Simulation summary

formula, space group, theory, remark, E_f [eV/atom]
ilmenite zinc tin trioxide, -, HSE06 hybrid DFT, -, -1.57
zinc orthogermanate, "R-3, no. 148", DFT (PBEsol), -, -1.60
Ca2Ni2Zn, "Immm, no. 71", r2SCAN meta-GGA, -, -0.20
Cs2K2O4Os, "C2/m, no. 12", MACE-MPA-0 (machine-learned potential), -, -1.35
Se6SnVZr, "Cm, no. 8", r2SCAN meta-GGA, doubtful: it includes the strain energy of another functional's geometry, -0.88
CsRbCd2P2, P-3m1, HSE06 hybrid DFT, -, -0.39
CuAgIn4As2Te4, C222, PET-OMat-S+D3(BJ) (machine-learned potential), -, -0.18
orthorhombic bismuth vanadium tetraoxide, -, DFT (PBEsol), -, -2.01
ordered PdSe0.25S1.75, "P3m1, no. 156", rVV10, -, -0.30
LiMgPdSn, "F-43m, no. 216", DFT-LDA, doubtful: it includes the strain energy of another functional's geometry, -0.64
La3Ni2Ge2, Immm, BEEF-vdW, doubtful: it includes the strain energy of another functional's geometry, -0.65
Ag2GeHgTe4, "I-4, no. 82", r2SCAN meta-GGA, -, -0.13